ωB97X-D3(BJ) gives an intermediate in the gas-phase formation of Ni(NH2)2Cl2 from NiCl2 and N2H4 via oxidative addition (triplet electronic state, with both the bonds the reaction breaks and those it forms) a N-N distance (bond that the reaction breaks) of 1.44 Å, a N-N Mayer bond order (bond that the reaction breaks) of 0.98, a Ni-N distance (bond that the reaction forms) of 2.08 Å and a Ni-N Mayer bond order (bond that the reaction forms) of 0.36.

ωB97X-D3(BJ) gives the gas-phase oxidative addition RuCl4 + N2H4 → Ru(NH2)2Cl4 (remark: spin-contaminated; a species has a lower, rearranged form; the path may end in a higher isomer of the product) a N-N distance (broken bond, in the product) of 3.88 Å, a N-N Mayer bond order (broken bond, in the product) of 0.07, a Ru-N distance (shorter new bond in the product) of 1.84 Å, a Ru-N Mayer bond order (shorter new bond in the product) of 1.26, a Ru-N distance (longer new bond in the product) of 2.06 Å and a Ru-N Mayer bond order (longer new bond in the product) of 0.56.